Calculated properties

Within RPBE on r2SCAN geometries, substitutional V on the Ta site in amorphous Ni50Ta50 (unweighted average over sites) (remark: not checked against measurements; a learned potential made the glass; only 2 sites gave a value) is found to have a substitution energy (against bulk V and bulk Ta) of -0.04 eV.
Within HSE06 on r2SCAN geometries, a Zn atom (bonded to 4 O; 3.54 Å from the defect) at interstitial H (charge -1; as a hydroxyl; nearest metals Zn at 2.3 Å, Zn at 2.4 Å, Zn at 2.6 Å, Zn at 2.7 Å and Ga at 3.0 Å) in amorphous Ga-Zn-O with Ga:Zn = 1:2 (remark: such values missed their lab check; a learned potential made the glass; metals trap two of the electrons, and in HSE06 such forms are almost never as stable as charge +1; includes a lasting rearrangement of the glass) is found to have a quadrupole coupling C_Q of ⁶⁷Zn of 23.5 MHz.
Ta-site Ga (GaTa) in TaC (tantalum carbide) [Fm-3m] (rich limits from the elemental reference phases or the onset of spontaneous vacancy formation, neglecting secondary compound phases) was studied in DFT (r2SCAN) (remark: not checked against measurements), where its solution energy (Ta-rich, Ga from bulk Ga) equals 2.94 eV and its solution energy (C-rich, Ga from bulk Ga) equals 2.31 eV.
The ligand transfer O* + GeF4 → O-GeF3* + F*, which hands F to a top Zn atom (originally bonded to 3 O) on unmodified (10-10) surface of B4-type (wurtzite) ZnO (1.34 nm² supercell) was studied in r2SCAN+rVV10 (remark: the saddle covers only a later part of the step), where its zero-point correction to the activation barrier (from the adsorbed state) equals -0.02 eV and its zero-point correction to the transition-state energy (relative to the separated reactants) equals 0.01 eV.
Within rev-vdW-DF2, the band of the up-and-down vibration of H bonded to three Mo (mixed with the in-plane vibration of H bonded to three Mo; the higher in wavenumber of 2 such; one mode per cell) at the reacting site before the step SiH2* → SiH* + H* (earlier: SiH4 dissociates at its bond to H, then the fragment gives H to the face) on bare Mo(110) surface (1.1 nm² surface cell) (remark: not checked against measurements) is found to have an infrared intensity (per cell, field normal to the surface) of 0.2 km/mol.
an O vacancy with added NH near the interface of amorphous SiO2 on amorphous InGaZnO4 (1.6 Å into the amorphous SiO2 from interface 1) was studied in HISS (remark: one site in one model; a nearby site is lower; a lower state of another sort isn't counted; the passivant doesn't stay bonded at the defect; not checked against measurements), where its binding energy (positive if bound) relative to a free NH radical (charge +1 before and after) equals 5.45 eV.
Within RPBE//rev-vdW-DF2, the reaction CHOH* → COH* + H* on Ir(100) (remark: not checked against measurements) is found to have a reaction energy (each species adsorbed separately) of -0.51 eV.
CuI (copper(I) iodide) [F-43m] ([110] tensile deformation with full transverse and shear relaxation) was studied in DFT (r2SCAN), where its true tensile stress (at 1% tensile strain) equals 0.44 GPa, its true tensile stress (at 2.5% tensile strain) equals 1.08 GPa, its true tensile stress (at 5% tensile strain) equals 2.07 GPa, its true tensile stress (at 7.5% tensile strain) equals 2.95 GPa, its true tensile stress (at 10% tensile strain) equals 3.69 GPa and its true tensile stress (at 12.5% tensile strain) equals 4.23 GPa.
Within DD-PBE0 on HSE06 geometries, the N-H pair (N(B)–H(i)) in h-boron nitride (at the measured lattice, charge -2, spin 1/2, about C1 symmetry, nucleus: B with 4 N at 1.48 to 1.51 Å, 1.5 Å from the atom with the most spin) is found to have an isotropic ¹¹B hyperfine coupling a of -12.9 MHz, an axial ¹¹B hyperfine coupling b (A∥ = a + 2b) of 2.29 MHz, a quadrupole coupling eQVzz/h of ¹¹B of -1.07 MHz and a net spin on the atom (in its Voronoi cell) of -0.001 electrons.
HF/hydroxylated Y2O3(111) (bixbyite, 1.0 HF per nm² adsorbed on a surface with 3.1 bridging OH per nm²) (1.94 nm² supercell) was studied in RPBE//r2SCAN+rVV10 (remark: a rebuilt layer, which a real surface needn't reach), where its shift of the vacuum level from the unmodified surface (against the potential deep in the slab) equals -0.10 eV.
Within r2SCAN+rVV10, Pd6 on S-deficient monolayer MoS2 (freestanding, one S vacancy per 16 top S sites) (lowest total energy among the structures sampled, no cluster-surface reaction) (remark: this method missed its lab check) is found to have a binding energy per atom against free atoms (positive if bound) of 3.43 eV.
Vacancies created by randomly removing Si atoms in Ti5Si3 (pentatitanium trisilicide) [P63/mcm] (6.2 per 100 lattice sites, i.e. 17% of the Si sublattice, ferromagnetic initialization) was studied in DFT-PBEsol (remark: relaxed without spin), where its mean size of an atom's magnetic moment equals 0.00 μB and its largest size of an atom's magnetic moment equals 0.16 μB.
Within DFT (r2SCAN), an O atom (bonded to 1 In, 1 Ga and 1 Zn; 2.50 Å from the defect) at an O vacancy (charge +2; the missing O was bonded to 1 In, 1 Ga and 1 Zn; nearest metals In at 2.1 Å, Ga at 2.4 Å, Zn at 2.7 Å, Ga at 3.6 Å and Ga at 3.7 Å) in amorphous InGaZnO4 (cooled at 3 K/ps) (remark: such values missed their lab check; a learned potential made the glass; includes a lasting rearrangement of the glass) is found to have a quadrupole coupling C_Q of ¹⁷O of 5.14 MHz and a field-gradient asymmetry η of 0.46.
Within PBEsol on HSE06 geometries, the mean line of the regular Hf atoms inside the amorphous HfO2 in a stack of HfO2/SiO2 gate stack on Si0.75Ge0.25(001) biaxially strained to Si (remark: one small model of the interface; the alloy is an ordered stand-in; the frozen core made Hf's shifts 21% too large in test molecules) is found to have a standard deviation over atoms of the initial-state Hf 4f shift of 0.19 eV.
A Si atom (bonded to 2 N and 2 C) of intact adsorbed SiMe2(NMe2)2 on In0.5Ga0.5As(110) (clean surface) (surface coverage 0.69 nm⁻²) was studied in PBEsol ΔSCF on r2SCAN+rVV10 geometries (remark: its lab check passed, but had no case like this; the alloy is an ordered stand-in), where its core-level Si 2p3/2 binding energy (from the vacuum level of the adsorbate-free surface, calibrated to one measured line) equals 106.12 eV.
Within DD-PBE0 on HSE06 geometries, Ti-site Mn (MnTi) in anatase titanium dioxide (charge 0, spin 3/2, about D2d symmetry, nucleus: Ti with 6 O at 1.91 to 1.99 Å, 3.02 Å from the atom with the most spin, mean of 4 alike) (remark: not checked against measurements) is found to have a quadrupole coupling eQVzz/h of ⁴⁷Ti of 7.32 MHz.
a freestanding (001)-oriented antipolar Pbca HfO2 thin film with a thickness of 6 cation layers ((hkl) on the 10.0 × 5.2 × 5.0 Å cell, no adsorbates, 1 Ti replacing Hf per 52 Å² in-plane cell, dopants in the first subsurface cation plane) was studied in one-shot HSE06 on r2SCAN+rVV10 orbitals and geometries (remark: not checked against measurements; the k-mesh can miss a band edge), where its ionisation energy (face near the dopants) equals 7.65 eV, its ionisation energy (far face) equals 7.84 eV, its electron affinity (face near the dopants) equals 3.58 eV, its electron affinity (far face) equals 3.78 eV and its calculated band gap (counting any surface states) equals 4.07 eV.
Within r2SCAN+rVV10, Ca-doped tetragonal (P42/nmc) ZrO2 with Ca on 6.25% of cation sites and compensating vacancies on 3.12% of O sites (coherent with the (111) plane of the polar phase at 0% biaxial strain, in its own most stable orientation, one SQS supercell (Zr30Ca2O62)) is found to have a mean Bader charge of Ca of 1.60 e, a mean Bader charge of Zr of 2.69 e and a mean Bader charge of O of -1.35 e.
The Be-Cl pair (BeSi–ClC) in 4H-silicon carbide (4H polytype, charge 0, spin 1/2, on the hexagonal site of C and the quasi-cubic site of Si, about C1 symmetry, nucleus: Si with 3 C at 1.83 Å, 1 Cl at 2.50 Å and 3 Si at 2.63 to 2.65 Å, with the most spin) was studied in hybrid DFT (HSE06) (remark: the isotropic part lacks core polarization), where its principal ²⁹Si hyperfine value (smallest in size) equals -59.5 MHz, its principal ²⁹Si hyperfine value (middle in size) equals -59.6 MHz and its principal ²⁹Si hyperfine value (largest in size) equals -197 MHz.
the gas-phase reaction [AlMe2I]2 → 2 AlMe2I was studied in a collision-limit estimate on ωB97M(2)//PBE0-D3(BJ) (remark: not checked against measurements), where its log10 of an upper bound on the high-pressure rate constant in s⁻¹ (200 °C) equals 7.7.
the gas-phase dissociative electron attachment e⁻ + FeCpH(CO) → FeH(CO) + Cp⁻ was studied in CCSD(T)//ωB97X-D3(BJ) (remark: not checked against measurements; some of this molecule's thresholds have a large triples correction), where its thermochemical threshold energy at 0 K equals 1.73 eV.
Within LAK ΔSCF on r2SCAN geometries, an O atom (neighbours Zn at 2.12 Å (which has 4 O), In at 2.12 Å (4 O), In at 2.14 Å (4 O), In at 2.18 Å (6 O); 1.92 Å from the defect) at an O vacancy holding one H (charge +1; as H on metal; the missing O was bonded to 3 In and 1 Zn; nearest metals In at 2.1 Å, In at 2.2 Å, Zn at 2.2 Å, In at 2.4 Å and Ga at 2.9 Å) in amorphous 3:1:1 indium-gallium-zinc oxide (remark: not checked against measurements; a learned potential made the glass; without the cell's charged background, about 0.2 eV higher per unit of positive charge) is found to have a core-level O 1s binding-energy shift (relative to its element's mean in the defect-free film) of -0.05 eV.
Ti-site vanadium in cubic perovskite strontium titanate was studied in r2SCAN with HSE06 band edges (remark: less sure for a partly filled d or f shell; the host's gap is unsure; this method missed its lab check), where its transition level above valence band (+1/0) equals 2.24 eV and its transition level below conduction band (+1/0) equals 1.09 eV.
Within HSE06-D3//r2SCAN+rVV10, WF6 on (111)-oriented diamond with a single hydrogen atom bonded to every surface carbon (non-dissociative adsorption, θ = 1.14 nm⁻²) (remark: not checked against measurements; the program warned about an electronic state; the gap nearly closes, so it's sensitive to the cell and method) is found to have an adsorption energy (negative if bound) of -0.32 eV.
An O atom (bonded to 2 Ga and 1 Zn; to 1 In, 2 Ga and 1 Zn without the defect; 1.88 Å from the defect) at interstitial H (charge +1; as a hydroxyl; nearest metals Ga at 2.4 Å, Ga at 2.4 Å, Ga at 2.8 Å, Zn at 2.9 Å and Ga at 3.0 Å) in amorphous In-Ga-Zn oxide (In:Ga:Zn = 1:4:1) was studied in LAK on r2SCAN geometries (remark: such values missed their lab check; a learned potential made the glass; the sign means little, as η is near 1), where its quadrupole coupling C_Q of ¹⁷O equals 3.89 MHz.
Within r2SCAN on r2SCAN+rVV10 geometries, the reaction Hf-O + CH3OH → Hf-OCH3 + H-O of one molecule with one Hf-O bond in glassy HfSiO4 (at a typical 2.02 Å bond making Hf–O–Hf angles of 113° and 147°, target Hf bonded to 6 O, leaving O to 3 Hf) (remark: barely checked against measurements; a learned potential made the glass; other bonds change too; probably about 0.2 eV too low, to judge by coupled cluster on molecules; the search is unsure in glasses with a metal; the attacked bond doesn't fully break) is found to have a transition-state energy (relative to the free gas and the empty glass) of 1.36 eV.
A Hf atom (in a molecule with no bond to the surface; bonded to 4 N) of intact adsorbed Hf(NEt2)4 on β-Si3N4(0001) with 6.0 NH2 and 6.0 NH per nm² (coverage 0.67 per nm²) was studied in HSE06 ΔSCF on r2SCAN+rVV10 geometries (remark: not checked against measurements; less sure for a transition metal in a compound), where its core-level Hf 4f7/2 binding-energy shift (relative to Hf bonded to 4 N in gaseous Hf(NEt2)4) equals -0.58 eV.
Zr-site Cu (CuZr) in monoclinic zirconia [P21/c] (total magnetization (μB): 0 for q = -1, 1 for q = -2) was studied in HISS (remark: the spin is unsure; such values missed their lab check), where its relaxation energy (charge -1, from the geometry of charge -2) equals 1.26 eV, its Huang Rhys factor (charge -1, from the geometry of charge -2) equals 25, its effective phonon energy (charge -1, along the -1/-2 configuration coordinate) equals 45 meV, its relaxation energy (charge -2, from the geometry of charge -1) equals 1.32 eV, its Huang Rhys factor (charge -2, from the geometry of charge -1) equals 29 and its effective phonon energy (charge -2, along the -1/-2 configuration coordinate) equals 41 meV.
Within transition-state theory with Eckart tunneling on PW6B95-D3(BJ)//ωB97X-D3(BJ), the gas-phase formation of Ti(NH2)4 and HF from Ti(NH2)3F and NH3 by protonolysis (remark: the same calculation in ωB97M-V missed its lab check on rates) is found to have a log10 of the rate constant in cm³ molecule⁻¹ s⁻¹ (100 °C, high-pressure limit) of -25.9, a log10 of the rate constant in cm³ molecule⁻¹ s⁻¹ (200 °C, high-pressure limit) of -22.6, a log10 of the rate constant in cm³ molecule⁻¹ s⁻¹ (300 °C, high-pressure limit) of -20.9 and a log10 of the rate constant in cm³ molecule⁻¹ s⁻¹ (400 °C, high-pressure limit) of -19.7.
the reaction HI* → H* + I* on Ni-terminated δ-Ni2Si(100) (axes b < a < c) precovered with 6.7 I per nm² (1.05 nm² cell) was studied in RPBE//rev-vdW-DF2 (remark: the barrier may be too high, as the path starts above the reactants' lowest state; the saddle is mainly another motion than the bond's breaking; the reactant is unbound in this method, so this means little), where its activation barrier from the adsorbed reactant equals 0.29 eV.
a 5-atom Nb cluster on Ta(110) (unreacted with the surface) was studied in r2SCAN+rVV10 (remark: this method missed its lab check), where its energy of the heaped or upright form less the flat-lying form equals 0.76 eV.
Within r2SCAN on HSE06 geometries, the Ga-S pair (GaGe–SGe) in Ge (germanium) (at the measured lattice, charge 0, spin 1/2, about C3v symmetry, nucleus: Ge with 4 Ge at 2.45 Å, 7.94 Å from the atom with the most spin, mean of 6 alike) (remark: the cell is far too small for this state; sensitive to the k-mesh) is found to have a net spin on the atom (in its Voronoi cell) of 0.009 electrons.